First-principles data

[WC] NiAu₃ (space group I4/mmm): DOS within ~0.2 eV of E_F = 0.603 states/eV per atom, relative energy vs. the P4/mmm polymorph = 41.71 meV per atom
[r²SCAN+rVV10] Ga₄SeTe₅ (space group R3̄m): DOS within ~0.2 eV of E_F = 0.408 states/eV per atom
[DFT-HSE06] Ta₂Se₃ (space group P2₁/m), -1.2% biaxial strain in the (100) plane: DOS within ~0.2 eV of E_F = 0.271 states/eV per atom, strain energy = 2.925 meV per atom, mean in-plane stress (negative in compression) = -2.222 GPa
[AM05] HfAu2Cu (space group P4/mmm), on the lattice of TaAu2Cu: DOS within ~0.2 eV of E_F = 0.531 states/eV per atom
[r²SCAN+D3(BJ)-ATM] Cu (copper) (space group Fm3̄m), +1% uniaxial strain along [001]: DOS within ~0.2 eV of E_F = 0.283 states/eV per atom, average v_F = 11.44 10⁵ m/s, direction-averaged Drude plasma frequency = 9.311 eV, unscreened plasma energy in the basal plane = 9.310 eV, Drude plasma frequency for light polarized along c = 9.313 eV, product of resistivity and electron mean free path, averaged over directions = 6.526 10⁻¹⁶ Ω m²; vs lab value: unstrained Cu (Fm-3m): plasma energy 8.76 eV (Drude fit to optical data), plasma energy 8.9 eV, plasma energy 8.88 eV (Drude fit to measured dielectric function)
[DFT-r2SCAN] MgScCuSn (space group F4̄3m), on the lattice of MgScPdSn (remark: doubtful): DOS within ~0.2 eV of E_F = 0.373 states/eV per atom, average v_F = 4.832 10⁵ m/s
[DFT-PBEsol] MgHgS₂ (space group I4₁/amd): DOS within ~0.2 eV of E_F = 0.145 states/eV per atom
[r²SCAN-L] LaMo₂B₂N (space group I4/mmm): DOS within ~0.2 eV of E_F = 0.342 states/eV per atom
[MS1] Pb4CGe3 (space group Amm2) (remark: doubtful): DOS within ~0.2 eV of E_F = 0.318 states/eV per atom
[DFT-HSE06] Ti₃FeRh₂ (space group P4/mmm) (remark: doubtful): DOS within ~0.2 eV of E_F = 0.425 states/eV per atom
[DFT-HSE06] ScAgPb (space group F4̄3m): DOS within ~0.2 eV of E_F = 0.103 states/eV per atom
[DFT-HSE06] In₃P₂As (space group P3̄m1), +0.5% uniaxial strain along [0001]: DOS within ~0.2 eV of E_F = 0.363 states/eV per atom
[DFT-r2SCAN] Hg₇Sn (space group Fm3̄m): DOS within ~0.2 eV of E_F = 0.310 states/eV per atom
[DFT-r2SCAN] α-Sn (space group Fd-3m), +1.2% biaxial strain in the (001) plane: DOS within ~0.2 eV of E_F = 0.036 states/eV per atom, strain energy = 2.118 meV per atom, mean in-plane stress (negative in compression) = 0.787 GPa
[DFT-HSE06] CaLaPdZn₂ (space group Imm2), -1.2% biaxial strain in the (100) plane: DOS within ~0.2 eV of E_F = 0.618 states/eV per atom, strain energy = 2.160 meV per atom, mean in-plane stress (negative in compression) = -1.255 GPa
[DFT-HSE06] La₂ScAu (space group P4mm) (remark: doubtful: it relaxed to a cell whose proportions differ from the given one's by over 8%): DOS within ~0.2 eV of E_F = 0.986 states/eV per atom, average v_F = 3.507 10⁵ m/s